According to ωB97M-V/SMD//B3LYP-D4, the aqueous cleavage of the Si-O bond of Si(OH)3-OSi(NH2)3 (a cluster model of silicon oxynitride) by acid hydrolysis with H3O⁺ (3 further explicit waters, etchant at 1 mol/L, associative path) (remark: this method missed its lab check) has a ΔG of the reactant complex vs. separated reactants (25 °C) of -21.9 kJ mol⁻¹, a ΔG(separated reactants → TS1) for Si-O formation with 2 H transfers at 25 °C of 51.4 kJ mol⁻¹, a relative Gibbs energy of the intermediate adduct (25 °C, separated reactants taken as zero) of 30.1 kJ mol⁻¹, a Gibbs free energy of TS2 (Si–O bond cleavage) relative to the separated reactants at 25 °C of 70.5 kJ mol⁻¹ and a relative Gibbs energy of the post-reaction complex (25 °C, separated reactants as zero) of -1.6 kJ mol⁻¹.
At the r2SCAN-D4/SMD//B3LYP-D4 level, the aqueous cleavage of the Si-H bond of SiH2(CH3)-H (a cluster model of hydrogen-rich SiC or SiCO) by HF (3 further explicit waters, etchant at 1 mol/L, direct path with no adduct) (remark: this method missed its lab check) shows a ΔG of the reactant complex vs. separated reactants (25 °C) of 24.7 kJ mol⁻¹, a Gibbs energy of the activated complex minus that of the isolated reactants at 25 °C (Si–F formation and Si–H rupture with 4-fold hydrogen transfer) of 85.8 kJ mol⁻¹ and a relative Gibbs energy of the post-reaction complex (25 °C, separated reactants as zero) of -53.4 kJ mol⁻¹.
At the LC-ωPBE-D3(BJ)/SMD//B3LYP-D4 level, cleavage of the Si-Si linkage in the Si cluster model SiH₃-SiH₃ by H2O in aqueous solution (without additional explicit water molecules, etchant 1 mol L⁻¹, direct path (no adduct)) (remark: this method missed its lab check; a structure keeps a stray imaginary mode) shows a ΔG of the reactant complex vs. separated reactants (25 °C) of 10.4 kJ mol⁻¹.
At the LC-ωPBE-D3(BJ)/SMD//B3LYP-D4 level, the aqueous Si(OSiH₃)₂(OH)-OH + H₂PO₄⁻ reaction (Si–O cleavage, SiO₂ cluster model) (with 3 extra explicit water molecules and 1 M etchant, via an associative route) (remark: this method missed its lab check) shows a ΔG of the reactant complex vs. separated reactants (25 °C) of 7.8 kJ mol⁻¹, a G(TS1) − G(separated reactants) for Si–O formation at 25 °C of 34.0 kJ mol⁻¹, a G(first intermediate, adduct) − G(separated reactants) at 25 °C of 30.1 kJ mol⁻¹, a G_rel of the 2nd TS (H transfer, 25 °C, reference: reactants at infinite separation) of 41.3 kJ mol⁻¹, a Gibbs free energy change from the separated reactants to the second intermediate, an adduct, at 25 °C of 41.5 kJ mol⁻¹ and a ΔG(separated reactants → Si-O cleavage TS3) at 25 °C of 44.1 kJ mol⁻¹.
According to LC-ωPBE-D3(BJ)/SMD//B3LYP-D4, HF-mediated Ge–O bond cleavage of Ge(OH)₃-OH in water (with 3 extra explicit water molecules and 1 M etchant, via an associative route) (remark: this method missed its lab check) has a ΔG of the reactant complex vs. separated reactants (25 °C) of 16.8 kJ mol⁻¹, a Gibbs free energy change from the separated reactants to the second intermediate, an adduct, at 25 °C of 6.2 kJ mol⁻¹ and a relative Gibbs energy of the post-reaction complex (25 °C, separated reactants as zero) of 12.2 kJ mol⁻¹.
According to ωB97M-V/SMD//B3LYP-D4, the aqueous-phase Si-H cleavage reaction between HF and the SiH(SiH₃)₂-H cluster representing silicon (with 6 extra explicit water molecules and 1 M etchant, via an associative route) (remark: this method missed its lab check) has a ΔG of the reactant complex vs. separated reactants (25 °C) of 29.8 kJ mol⁻¹, a ΔG(separated reactants → TS1) for Si-F formation with 2 H transfers at 25 °C of 77.9 kJ mol⁻¹, a relative Gibbs energy of the intermediate adduct (25 °C, separated reactants taken as zero) of 71.8 kJ mol⁻¹, a G_rel of the second TS (Si–H bond rupture with H transfer, 25 °C, zero at the isolated reactants) of 83.9 kJ mol⁻¹ and a relative Gibbs energy of the post-reaction complex (25 °C, separated reactants as zero) of -29.7 kJ mol⁻¹.
According to PBE0-D3(BJ)/SMD//B3LYP-D4, the aqueous cleavage of the Ga-O bond of Ga(OH)2(H2O)-OSn(OH)3 (a cluster model of an oxide of In, Ga, Zn or Sn, such as IGZO or ITO) by HF with H3O⁺ (with 3 extra waters treated explicitly, 1 mol L⁻¹ preassembled etchant, metal first coordinates the incoming group) (remark: this method missed its lab check; includes the metal's uptake of water; the metal may hold too few waters; forms with a further bridge, which can be much lower, were left out) has a ΔG of the reactant complex vs. separated reactants (25 °C) of -83.0 kJ mol⁻¹, a ΔG(separated reactants → TS1) for Ga-F formation with 2 H transfers at 25 °C of -59.7 kJ mol⁻¹, a G(intermediate) − G(separated reactants) at 25 °C (bond intact, new non-aqua ligand on the metal) of -106.8 kJ mol⁻¹, a relative Gibbs energy of TS2 (Ga-O cleavage and H transfer, 25 °C, separated reactants = 0) of -61.0 kJ mol⁻¹ and a relative Gibbs energy of the post-reaction complex (25 °C, separated reactants as zero) of -91.3 kJ mol⁻¹.
At the DLPNO-CCSD(T)/CBS//B3LYP-D4 plus ωB97M-V/SMD solvation level, neutral Si–N hydrolysis of SiF₃-NHSiH₃ (Si3N4 cluster model) in water (4 additional explicit water molecules, pure water, associative mechanism) (remark: this method missed its lab check) shows a ΔG of the reactant complex vs. separated reactants (25 °C) of 27.6 kJ mol⁻¹, a G(first intermediate, adduct) − G(separated reactants) at 25 °C of 21.0 kJ mol⁻¹, a Gibbs free energy change from the separated reactants to the second intermediate, an adduct, at 25 °C of 22.4 kJ mol⁻¹, a ΔG‡ for H transfer via TS3 measured from the separated reactants at 25 °C of 23.2 kJ mol⁻¹, a ΔG(separated reactants → adduct IM3) at 25 °C of -3.0 kJ mol⁻¹ and a relative Gibbs energy of the post-reaction complex (25 °C, separated reactants as zero) of -32.5 kJ mol⁻¹.
At the ωB97M-V/SMD//B3LYP-D4 level, the wet-etch step in which aqueous F⁻ breaks the Si-Ge bond of the SiGe cluster model Si(GeH₃)(OH)₂-GeH₃ (1 extra explicit H2O, 1 M etchant, associative mechanism) (remark: this method missed its lab check; with so few waters the separated reactants lie too high, so the etchant seems too reactive) shows a ΔG of the reactant complex vs. separated reactants (25 °C) of -12.8 kJ mol⁻¹, a G(TS1) − G(separated reactants) for Si–F formation at 25 °C of 6.3 kJ mol⁻¹, a G(first intermediate, adduct) − G(separated reactants) at 25 °C of -20.5 kJ mol⁻¹, a Gibbs free energy of TS2 (Si–Ge bond cleavage) relative to the separated reactants at 25 °C of -18.2 kJ mol⁻¹, a Gibbs free energy of the second intermediate (bond cleaved, new group on the central atom) relative to the separated reactants at 25 °C of -37.2 kJ mol⁻¹ and a ΔG‡ for H transfer via TS3 measured from the separated reactants at 25 °C of -19.8 kJ mol⁻¹.
At the r2SCAN-D4/SMD//B3LYP-D4 level, the aqueous cleavage of the Ti-N bond of Ti(OOH)(OH)2-NHTi(OH)3 (a cluster model of titanium nitride in peroxide) by HF with H3O⁺ (with 3 extra waters treated explicitly, 1 mol L⁻¹ preassembled etchant, metal first coordinates the incoming group) (remark: this method missed its lab check; includes the metal's uptake of water; the metal may hold too few waters; forms with a further bridge, which can be much lower, were left out) shows a ΔG of the reactant complex vs. separated reactants (25 °C) of -44.5 kJ mol⁻¹, a G(TS1) − G(separated reactants) for Ti–F formation at 25 °C of -11.1 kJ mol⁻¹, a G(intermediate) − G(separated reactants) at 25 °C (bond intact, new non-aqua ligand on the metal) of -76.7 kJ mol⁻¹, a Gibbs free energy of TS2 (Ti–N bond cleavage) relative to the separated reactants at 25 °C of -48.3 kJ mol⁻¹ and a relative Gibbs energy of the post-reaction complex (25 °C, separated reactants as zero) of -157.2 kJ mol⁻¹.
At the ωB97M-V/C-PCM//B3LYP-D4 level, the aqueous cleavage of the Si-Si bond of Si(NH2)3-SiH3 (a cluster model of silicon-rich nitride) by F⁻ (with 3 extra explicit water molecules and 1 M etchant, via an associative route) (remark: this method missed its lab check) shows a ΔG of the reactant complex vs. separated reactants (25 °C) of 44.6 kJ mol⁻¹, a G(TS1) − G(separated reactants) for Si–F formation at 25 °C of 62.0 kJ mol⁻¹, a G(first intermediate, adduct) − G(separated reactants) at 25 °C of 47.2 kJ mol⁻¹, a Gibbs free energy of TS2 (Si–Si bond cleavage) relative to the separated reactants at 25 °C of 52.5 kJ mol⁻¹, a Gibbs free energy of the second intermediate (bond cleaved, new group on the central atom) relative to the separated reactants at 25 °C of 25.8 kJ mol⁻¹ and a ΔG‡ for H transfer via TS3 measured from the separated reactants at 25 °C of 53.1 kJ mol⁻¹.
At the PBE0-D3(BJ)/SMD//B3LYP-D4 level, Si-N bond breaking in silicon nitride (modeled by the cluster Si(NH₂)₂(OH)-NH₂) by an aqueous F⁻/NH₄⁺ etchant (1 M pre-complexed etchant, +3 explicit H2O, associative route) (remark: this method missed its lab check) shows a ΔG of the reactant complex vs. separated reactants (25 °C) of 3.5 kJ mol⁻¹, a G(TS1) − G(separated reactants) for Si–F formation at 25 °C of 36.6 kJ mol⁻¹, a relative Gibbs energy of the intermediate adduct (25 °C, separated reactants taken as zero) of -18.8 kJ mol⁻¹, a Gibbs free energy of TS2 (Si–N bond cleavage) relative to the separated reactants at 25 °C of 3.2 kJ mol⁻¹ and a relative Gibbs energy of the post-reaction complex (25 °C, separated reactants as zero) of -56.9 kJ mol⁻¹.
According to ωB97M-V/C-PCM//B3LYP-D4, the aqueous oxidation of the Si-Ge bond of SiH2-Ge on an edge of a ten-atom cage cut from silicon and capped with H, as on a (100) face, with Si elsewhere (a cluster model of SiGe) by H2O2 (3 extra explicit H2O, [etchant] = 1 M, multistep oxidation pathway) (remark: this method missed its lab check) has a ΔG of the reactant complex vs. separated reactants (25 °C) of 38.4 kJ mol⁻¹, a relative Gibbs energy of the intermediate adduct (25 °C, separated reactants taken as zero) of 109.3 kJ mol⁻¹, a ΔG_rel(TS2) vs. separated reactants, Ge-O making, Si-Ge and O-O breaking, 2 H transfers, 25 °C of 126.3 kJ mol⁻¹ and a relative Gibbs energy of the post-reaction complex (25 °C, separated reactants as zero) of -368.9 kJ mol⁻¹.
At the r2SCAN-D4/SMD//B3LYP-D4 level, the wet-etch step in which acid hydrolysis with H₃O⁺(aq) breaks the B-O bond of B(OH)₂-OSi(OH)₃ (model cluster for borosilicate glass) (with 2 extra explicit water molecules and 1 M etchant, via an associative route) (remark: this method missed its lab check; probably too high, as the hydronium must stay beside the bond) shows a ΔG of the reactant complex vs. separated reactants (25 °C) of 18.2 kJ mol⁻¹, a G(TS1) − G(separated reactants) for B–O formation at 25 °C of 52.0 kJ mol⁻¹, a G(first intermediate, adduct) − G(separated reactants) at 25 °C of 42.5 kJ mol⁻¹, a Gibbs free energy change from the separated reactants to the second intermediate, an adduct, at 25 °C of 60.2 kJ mol⁻¹, a relative Gibbs energy of TS3 (B-O scission and H transfer, 25 °C, separated reactants = 0) of 59.7 kJ mol⁻¹ and a relative Gibbs energy of the post-reaction complex (25 °C, separated reactants as zero) of 28.6 kJ mol⁻¹.
At the ωB97M-V/C-PCM//B3LYP-D4 level, HF-induced splitting of Si(OH)₃-Ge(SiH₃)₃ (SiGe model cluster) at its Si–Ge bond under aqueous conditions (with 3 extra explicit water molecules and 1 M etchant, via an associative route) (remark: this method missed its lab check) shows a ΔG of the reactant complex vs. separated reactants (25 °C) of 25.7 kJ mol⁻¹, a G(TS1) − G(separated reactants) for Si–F formation at 25 °C of 65.5 kJ mol⁻¹, a G(first intermediate, adduct) − G(separated reactants) at 25 °C of 43.1 kJ mol⁻¹, a Gibbs free energy of TS2 (Si–Ge bond cleavage) relative to the separated reactants at 25 °C of 53.4 kJ mol⁻¹, a Gibbs free energy of the second intermediate (bond cleaved, new group on the central atom) relative to the separated reactants at 25 °C of 29.7 kJ mol⁻¹ and a ΔG‡ for H transfer via TS3 measured from the separated reactants at 25 °C of 26.2 kJ mol⁻¹.
At the ωB97M-V/C-PCM//B3LYP-D4 level, H₃PO₄-induced splitting of Al(OH)F(H₂O)-OAl(OH)₂(H₂O) (Al₂O₃ model cluster) at its Al–O bond under aqueous conditions (3 extra explicit H2O, [etchant] = 1 M, incoming ligand coordinates to the metal first) (remark: this method missed its lab check; includes the metal's uptake of water; the metal may hold too few waters; forms with a further bridge, which can be much lower, were left out) shows a ΔG of the reactant complex vs. separated reactants (25 °C) of -74.1 kJ mol⁻¹, a G(TS1) − G(separated reactants) for Al–O formation at 25 °C of -33.9 kJ mol⁻¹, a G(intermediate) − G(separated reactants) at 25 °C (bond intact, new non-aqua ligand on the metal) of -104.2 kJ mol⁻¹, a Gibbs free energy of TS2 (Al–O bond cleavage) relative to the separated reactants at 25 °C of -32.8 kJ mol⁻¹ and a relative Gibbs energy of the post-reaction complex (25 °C, separated reactants as zero) of -87.4 kJ mol⁻¹.